Computed values

compound & space group & system & theory & remark & top optical phonon [cm-1] \\
\hline
C$_{14}$H$_{14}$B$_2$N$_2$O$_{12}$Pt & P$\bar{1}$ & external pressure of 3 GPa & rVV10 & without LO-TO splitting & 3423 \\
KAg$_2$TlSe$_2$ & P$\bar{3}$m1 & - & r2SCAN & without LO-TO splitting & 151 \\
C$_3$Si$_7$ & Cm & - & PET-OMat-S (machine-learned potential) & without LO-TO splitting & 744 \\
LiRuS$_3$ & R$\bar{3}$ & - & SevenNet-l3i5 (machine-learned potential) & without LO-TO splitting & 377 \\
Rb2TlAlCl6 & P4/mmm & - & PET-OMat-S (machine-learned potential) & without LO-TO splitting & 553 \\
La$_2$ScTe & R$\bar{3}$m & - & HSE06 & without LO-TO splitting & 186 \\
MgTaAg$_6$ & P4/mmm & - & PBEsol & without LO-TO splitting & 222 \\
Cd$_3$SbCl$_3$ & Pm$\bar{3}$m & - & optB88-vdW & without LO-TO splitting & 168 \\
ScLaAl2O6 & P-3m1 & - & SevenNet-l3i5+D3(BJ) (machine-learned potential) & without LO-TO splitting & 796 \\
Ca$_2$ZnO$_3$ & P$\bar{3}$m1 & - & PBEsol & without LO-TO splitting & 516 \\
Co$_3$AgCu$_2$ & P3m1 & - & EAM (force field) & without LO-TO splitting & 285 \\
MgLu2SiSe6 & R-3 & - & SevenNet-l3i5 (machine-learned potential) & without LO-TO splitting & 276 \\
V$_2$GaGe & P6$_3$/mmc & - & PET-OMAD-S (machine-learned potential) & without LO-TO splitting & 346 \\
LaRhSiP & P4/nmm & - & HSE06 & without LO-TO splitting & 506 \\
TbCo4Au & #216 & - & PET-OMat-S (machine-learned potential) & without LO-TO splitting & 256 \\
XeF$_2$ & I4/mmm & external pressure of 4 GPa & rVV10 & without LO-TO splitting & 465 \\